Simulation summary

NaAg2SbS4 (space group I-42m) was studied in LDA (remark: doubtful), where its harmonic average of the effective mass of holes over crystal directions equals 0.676 m0. A two-dimensional crystal of r-boron nitride (4-layer slab) was studied in rev-vdW-DF2, where its harmonic average of the effective mass of holes over crystal directions equals 1.067 m0. Ga8Te3Se3S2 (space group Pm) was studied in r²SCAN, where its harmonic average of the effective mass of holes over crystal directions equals 0.335 m0. B1 rubidium fluoride was studied in PBEsol (remark: doubtful), where its harmonic average of the effective mass of holes over crystal directions equals 2.733 m0. Al3Ga2InP6 (space group P31m) was studied in PBEsol, where its harmonic average of the effective mass of holes over crystal directions equals 0.309 m0, its G_VRH equals 44.01 GPa, its aggregate Young's modulus Y (VRH) equals 112.2 GPa, its frequency of the highest optical mode at Γ in the computed cell equals 423.2 cm^-1, its excess enthalpy over a mechanical mixture of P3m1 InAlP2 and P3m1 GaAlP2 equals -5.484 meV atom⁻¹ and its isotropic Poisson ratio (VRH) equals 0.274. Cr2AgK2RbO8 (space group P-3m1) was studied in PBE (remark: doubtful), where its harmonic average of the effective mass of holes over crystal directions equals 6.589 m0. Within r²SCAN, ordered Sc0.25Al0.5In0.25N (space group Pmmm) (remark: doubtful) is found to have a harmonic average of the effective mass of holes over crystal directions of 0.528 m0. A two-dimensional crystal of α-germanium monosulfide (1L) was studied in r²SCAN (remark: doubtful), where its harmonic average of the effective mass of holes over crystal directions equals 0.753 m0. Within LDA, PbGeBi2Te5 (space group P1) (remark: doubtful: the gap is so narrow that the bands may be inverted) is found to have a harmonic average of the effective mass of holes over crystal directions of 0.195 m0. PbFCl-type CaFCl was studied in r²SCAN (remark: doubtful), where its harmonic average of the effective mass of holes over crystal directions equals 5.534 m0. Within PBE, BiLi2AsO6 (space group R3) (remark: doubtful) is found to have a harmonic average of the effective mass of holes over crystal directions of 4.180 m0. Within optB88-vdW, ordered NaTa0.5Nb0.5O3 (space group P4/m) (remark: doubtful) is found to have a harmonic average of the effective mass of holes over crystal directions of 1.719 m0. ordered Cd0.25Mg0.75S0.5Se0.5 (space group Cmm2) was studied in PBEsol (remark: doubtful), where its harmonic average of the effective mass of holes over crystal directions equals 0.477 m0. Bi3Fe4V4As (space group P-43m) was studied in PBEsol (remark: doubtful: the gap is so narrow that the bands may be inverted), where its harmonic average of the effective mass of holes over crystal directions equals 1.016 m0. A two-dimensional crystal of cadmium chloride (space group P-4m2) (5-layer slab) was studied in r2SCAN+rVV10, where its harmonic average of the effective mass of holes over crystal directions equals 1.095 m0. Hf2TeSO10 (space group Pmc21) was studied in LDA (remark: doubtful), where its harmonic average of the effective mass of holes over crystal directions equals 1.993 m0. Within PBE+D3(BJ), a two-dimensional crystal of ordered Mg0.5Zn0.5Br2 (space group P2/m) (1L) is found to have a harmonic average of the effective mass of holes over crystal directions of 0.819 m0. Within PBE, ordered Hf0.5Zr0.5GeO4 (space group Cm) is found to have a harmonic average of the effective mass of holes over crystal directions of 2.368 m0. Within r²SCAN, ScSbSe2Te (space group R3m) is found to have a harmonic average of the effective mass of holes over crystal directions of 0.473 m0. A two-dimensional crystal of Al2InTlBr8 (space group P-1) (2-layer slab) was studied in LDA, where its harmonic average of the effective mass of holes over crystal directions equals 0.889 m0. chalcopyrite lithium gallium selenide was studied in vdW-DF2, where its harmonic average of the effective mass of holes over crystal directions equals 0.455 m0. Within PBEsol, SnCs2BrCl5 (space group I4mm) (remark: doubtful) is found to have a harmonic average of the effective mass of holes over crystal directions of 1.295 m0. Within PBE+D3(BJ), MoSeTe (space group R3m) is found to have a harmonic average of the effective mass of holes over crystal directions of 1.061 m0, a G_VRH of 37.35 GPa, an aggregate Young's modulus Y (VRH) of 90.95 GPa, an elastic stiffness constant C11 of 158.7 GPa and an elastic stiffness constant C12 of 37.02 GPa. A two-dimensional crystal of 3R-molybdenum disulfide (1L) was studied in PBEsol, where its harmonic average of the effective mass of holes over crystal directions equals 0.576 m0. Within PBEsol, Ag3Br2I (space group I4/mmm) is found to have a harmonic average of the effective mass of holes over crystal directions of 0.377 m0, a G_VRH of 11.98 GPa, an aggregate Young's modulus Y (VRH) of 33.29 GPa, an elastic stiffness constant C11 of 63.58 GPa and an elastic stiffness constant C12 of 46.08 GPa. Within AM05, ordered Ba0.5Sr0.5ZrO3 (space group Fm-3m) (remark: doubtful) is found to have a harmonic average of the effective mass of holes over crystal directions of 1.276 m0. Within PBEsol, Hg3CdMg2Te6 (space group C2) is found to have a harmonic average of the effective mass of holes over crystal directions of 0.106 m0 and an excess enthalpy over a mechanical mixture of I-4m2 MgHg2Te3 and I-4m2 MgCd2Te3 of 1.213 meV atom⁻¹. PtNa2H4 (space group I4/mmm) was studied in r²SCAN (remark: doubtful), where its harmonic average of the effective mass of holes over crystal directions equals 2.382 m0. Within LDA, B4PN3 (space group P-43m) is found to have a harmonic average of the effective mass of holes over crystal directions of 0.422 m0. Within LDA, a two-dimensional crystal of ZrSnF6 (space group P2/c) (1L) is found to have a harmonic average of the effective mass of holes over crystal directions of 3.528 m0. A two-dimensional crystal of Bi3SbSeTe5 (space group Cm) (2-layer slab) was studied in rVV10, where its harmonic average of the effective mass of holes over crystal directions equals 0.223 m0. Within PBE, InBiF4 (space group P21) is found to have a harmonic average of the effective mass of holes over crystal directions of 1.957 m0.